*NbI5 + *SiH3 → *NbI4 + *SiH3I on Si-terminated NbSi2(10-12) | harmonic transition-state theory on RPBE//rev-vdW-DF2 (remark: the surface itself rearranges; only an estimate, as no saddle converged) | log10 of the backward rate constant in s⁻¹ (300 °C, per site at unit coverages) 1.1
Si0.5Ge0.5(100) slab with one Si-bound OH and one Ge-bound H per dimer, alternating between the two sides of the row, surface Si atom (bonded to O, Si and 2 Ge; 1.6 Å below the surface's top heavy atom; one of 2 alike) | r²SCAN+rVV10 (remark: one random arrangement of the alloy) | bond length Si-O 1.66 Å | bond length Si-Si 2.35 Å | shortest bond length Si-Ge 2.39 Å | longest bond length Si-Ge 2.46 Å